Calculated properties

| formula | symmetry | case | functional | remark | result |
|---|---|---|---|---|---|
| α-cristobalite SiO2(101) with 4.9 single silanols per nm² | - | etch step (*O)ZrF3 + H2O(g) → *OH + ZrF3(OH)(g) (H2O breaking the last Zr-O back bond; once the site has reacted with 2 HF; Zr in place of the reacting Si atom; the site also has a dative bond to *OH), 1.63 nm² cell | rev-vdW-DF2//r2SCAN+rVV10 | r2SCAN+rVV10 missed its lab check on barriers; in some methods the barrier is that of a needless saddle; the saddle may be that of another motion | transition-state energy (relative to the separated reactants) 0.67 eV; reverse barrier (from the adsorbed state) 1.56 eV; overall barrier (largest rise from any state to a later one, desorption included) 2.07 eV |
| nickel occupying ruthenium sites at a Σ7 (321)/[-111] symmetrical tilt boundary in RuAl with the CsCl structure | - | GB solute coverage = 1.0 atoms nm⁻² | RPBE | not checked against measurements | segregation energy from the same sort of site in bulk RuAl (negative if bound) (most stable site) -0.45 eV |
| zinc-blende GaP | F-43m | Ca migration by the interstitial mechanism, path: the lowest for long-range travel, charge +2 | DFT-r2SCAN | not checked against measurements | migration barrier 1.57 eV; migration volume (positive if pressure raises the barrier) 6.2 Å³; slope of the migration barrier with tensile biaxial strain in the (001) plane -39 meV/%; slope of the migration barrier with tensile strain under uniaxial stress along [110] (minimum over orientations) -75 meV/%; slope of the migration barrier with tensile strain under uniaxial stress along [110] (maximum over orientations) 37 meV/% |
| N2O* dissociation to N2* + O* on CH2CHCH2/Ir(111) with 2.9 CH2CHCH2 species/nm² | - | surface cell area 1.03 nm² | RPBE//rev-vdW-DF2 | not checked against measurements | reaction energy (each species adsorbed separately) -1.93 eV |
| wurtzite aluminum nitride | - | (Li_Al + S_N) complex, charge +2, spin 3/2, about C3v symmetry, nucleus: N with 4 Al at 1.85 to 1.90 Å, 2.95 Å from the atom with the most spin, mean of 6 alike | r2SCAN on HSE06 geometries | the ground state is unsure | quadrupole coupling eQVzz/h of ¹⁴N -0.07 MHz; net spin on the atom (in its Voronoi cell) 0.022 electrons |
| β-Si3N4(0001) with 6.0 NH2 and 6.0 NH per nm² | - | band of the rock of NH2 bonded to Si (2 modes per cell) at the reacting site after the step N-H* + Si(nPr)(OMe)3 → N-Si(nPr)(OMe)2* + MeOH, 1.5 nm² cell | r2SCAN+rVV10 | such values missed their lab check in r2SCAN+rVV10; the product may have lower forms | harmonic wavenumber of the band's lowest mode 900 cm-1; harmonic wavenumber of the band's highest mode 932 cm-1; harmonic wavenumber (as seen by a field normal to the surface) 928 cm-1; harmonic wavenumber (as seen by a field parallel to the surface) 912 cm-1 |
| HZO (HfZrO4) | Pc | (Si_Hf + Sr_Hf) complex, polar orthorhombic phase, Hf and Zr in alternate (001) planes, charge -1, spin 1/2, about C1 symmetry, nucleus: Si with 4 O at 1.66 to 1.68 Å, part of the defect, 3.02 Å from the atom with the most spin | DFT-HSE06 | this charge is never the stable one; the isotropic part lacks core polarization | principal ²⁹Si hyperfine value (smallest in size) 13.5 MHz; principal ²⁹Si hyperfine value (middle in size) 15.0 MHz; principal ²⁹Si hyperfine value (largest in size) 15.5 MHz |
| gaseous YCl2(NHtBu) | - | name: (tert-butylamido)dichloroyttrium | binary-encounter-Bethe (BEB) theory on Hartree-Fock orbitals with an ωB97M-V threshold | not checked against measurements | peak total electron-impact ionization cross section 22.8 Å²; electron energy at the peak of the ionization cross section 74 eV |
| amorphous In-Zn-O with In:Zn = 2:1 | - | O atom (bonded to 2 In and 2 Zn; 2.68 Å from the defect) at interstitial H (charge +1; as a hydroxyl; nearest metals Zn at 2.4 Å, In at 2.5 Å, In at 2.6 Å, In at 2.7 Å and Zn at 2.8 Å) | DFT-r2SCAN | not checked against measurements; a learned potential made the glass; without the cell's charged background, about 0.2 eV higher per unit of positive charge; with the core hole its sign may differ | initial-state O 1s binding-energy shift (relative to its element's mean in the defect-free film) -0.48 eV; initial-state O 1s binding-energy shift (relative to the same atom without the defect) 0.21 eV |
| the gas-phase abstraction Nb(CH3O)5 + O → Nb(CH3O)4(HCHO) + OH | - | - | PBE0-D3(BJ)//ωB97X-D3(BJ) | the same calculation in ωB97M-V missed its lab check on activation energies | activation enthalpy at 298 K (from separated reactants, triplet path) -42.7 kJ/mol |
| wurtzite gallium nitride | - | (Mn_Ga + V_N) complex, charge +2, spin 3/2, about Cs symmetry, nucleus: Ga with 4 N at 1.94 to 1.98 Å, 3.27 Å from the atom with the most spin | DFT-HSE06 | may be spin-contaminated; the isotropic part lacks core polarization | isotropic ⁶⁹Ga hyperfine coupling a 22.3 MHz; axial ⁶⁹Ga hyperfine coupling b (A∥ = a + 2b) 1.29 MHz |
| CoSi2-on-CoSi2(110) thermal ALD (Co/Si-terminated starting surface, Co2(CO)8 pulse, then SiHCl3 pulse, then H2 pulse) | - | doses: 10 Pa for 2 s then 100 Pa for 10 s then 100 Pa for 10 s, with 5 s purges | a mean-field microkinetic model on optB88-vdW//rev-vdW-DF2 (worse than guessing on published processes) | this model missed its lab check; growth from the precursor alone may be false; the model has no sink for the precursor's carbon, so any that stays limits growth; no growth of CoSi2; that may be false, as this functional puts deposition too far uphill | net Co growth per cycle (100 °C) 0.029 atoms/nm²; net Si growth per cycle (100 °C) 0.029 atoms/nm² |
| Ge-H cleavage, Ge(SiH3)3-H cluster for SiGe, HF2⁻ with NH4⁺, aqueous | - | explicit solvation by 3 extra waters, 1 molar etchant in preassociated form, direct channel, not via an adduct | LC-ωPBE-D3(BJ)/SMD//B3LYP-D4 | this method missed its lab check; the change with temperature is unreliable; ωB97M-V's barriers for Ge and SiGe are far above those from measured etch rates | log10 of the Eyring rate per bond in s⁻¹ (80 °C, 1 mol/L of preassociated etchant) -9.1 |
| amorphous indium gallium zinc oxide with an atomic ratio of In:Ga:Zn = 10:1:1 | - | In atom (with a share of the trapped electrons; neighbours O at 2.16, 2.19, 2.22 and 2.28 Å; nearest metal In at 2.95 Å; 2.94 Å from the defect) at interstitial H (charge -1; as a hydroxyl; nearest metals In at 2.4 Å, In at 2.5 Å, In at 2.7 Å, In at 2.9 Å and Ga at 3.2 Å) | LAK ΔSCF on r2SCAN geometries | not checked against measurements; a learned potential made the glass; it may ionize in a larger cell; metals trap two of the electrons, and in HSE06 such forms are almost never as stable as charge +1; includes a lasting rearrangement of the glass; without the cell's charged background, about 0.2 eV higher per unit of positive charge | core-level In 3d binding-energy shift (relative to its element's mean in the defect-free film) -0.47 eV |
| α-Al2O3 | R-3c | Hf on Al's site next to Zr on Al's site, in its lowest form at each charge | DFT-HSE06 | not checked against measurements | relaxation volume (charge 0) 22.5 Å³; slope of the formation energy with tensile biaxial strain in the (001) plane (charge 0) -707 meV/%; slope of the formation energy with tensile strain under uniaxial stress along [100] (charge 0) -248 meV/% |
| Zr(N(CH3)2)3Cp adsorbed on Al-terminated D023-ZrAl3(110) | - | - | optB88-vdW//rev-vdW-DF2 | the same calculation in rev-vdW-DF2 missed its lab check on binding energies | harmonic free energy of adsorption at 10 Pa (200 °C) 0.03 eV; harmonic free energy of adsorption at 10 Pa (300 °C) 0.38 eV; harmonic free energy of adsorption at 10 Pa (400 °C) 0.73 eV |